Simulation summary

Compound & Symmetry & Theory & G [GPa] & Elastic modulus [GPa] & Poisson ratio (ν) & ρ$_{calc}$ [g/cm^3] & Incompressibility K [GPa] & Universal anisotropy index A^U \\
\hline
C$_{18}$H$_{16}$N$_{14}$O$_{2}$Zn & P$\bar{1}$ & r2SCAN+rVV10 & 10.0 & 26.9 & 0.35 & 1.87 & 22.0 & 9.2 \\